First-principles data

## Sn2Si2Ge3C (Cm)
DFT-PBE results
minimum distance from C to its nearest neighbors: 2.066 Å
longest C–neighbour distance in the first coordination sphere: 2.312 Å

## Na2Si2O5 (P4/mmm), -1% biaxial strain in the (100) plane
HSEsol results
calculated direct band gap: 4.351 eV

## NaLaHfZrO6 (F-43m)
DFT (r2SCAN) results
electron band mass: 2.85 m0

## B20 CoGe
DFT-PBEsol results
atomic volume: 12.0 Å3/atom